{"formula": "cesium platinum carbide (Cs₂PtC₂)", "sg": "No. 164", "case": "Ir_Pt, sublattice concentration 1/6", "xc": "DFT (PBEsol)", "remark": "doubtful", "ΔE_sub [eV]": 1.83}
{"formula": "half-Heusler NiScSb", "sg": "No. 216", "case": "Si_Sb, sublattice concentration 1/8", "xc": "PET-OMat-S (machine-learned potential)", "ΔE_sub [eV]": 0.47}
{"formula": "ε-InSe", "sg": "No. 187", "case": "P_Se (site 2 of 2), sublattice concentration 1/16", "xc": "DFT-LDA", "remark": "doubtful: it includes the strain energy of another functional's geometry", "ΔE_sub [eV]": 1.49}
{"formula": "strontium titanium tin oxide (Sr₃Ti₂SnO₉)", "sg": "No. 123", "case": "P_O (site 1 of 4), sublattice concentration 1/18", "xc": "DFT (PBE)", "remark": "doubtful", "ΔE_sub [eV]": 5.81}
{"formula": "RuCuGa4", "sg": "Pmmm", "case": "Ir substituting for Ru, 1 in 4", "xc": "DFT-LDA", "ΔE_sub [eV]": -0.45}
{"formula": "ReO3-type AlF₃", "case": "Ti_Al, sublattice concentration 1/8", "xc": "DFT (PBE)", "ΔE_sub [eV]": 1.19}
{"formula": "PbSO3", "sg": "P21/m", "case": "Tl substituting for Pb, 1 in 6", "xc": "DFT (PBEsol)", "ΔE_sub [eV]": 1.81}
{"formula": "Sn2GeSSe5", "case": "Sb substituting for Sn (next to 2 S and 4 Se) in a sheet, 1 in 6", "xc": "r2SCAN meta-GGA", "ΔE_sub [eV]": 0.88}
{"formula": "Ag₃AsSe₄", "sg": "No. 121", "case": "Cd_Ag (site 1 of 2), sublattice concentration 1/12", "xc": "PET-OMAD-S (machine-learned potential)", "ΔE_sub [eV]": -0.84}
{"formula": "niobium phosphide (NbP)", "sg": "No. 109", "case": "Ta_Nb, sublattice concentration 1/18", "xc": "DFT (PBE)", "ΔE_sub [eV]": 0.15}
{"formula": "scandium rhodium boride (ScRh₃B)", "sg": "No. 166", "case": "C_B, sublattice concentration 1/7", "xc": "DFT (PBEsol)", "ΔE_sub [eV]": 0.87}
{"formula": "ordered Sn₀.₅Ge₀.₅O₂", "sg": "No. 31", "case": "Si_Sn, sublattice concentration 1/4", "xc": "PET-OMat-S (machine-learned potential)", "ΔE_sub [eV]": -2.53}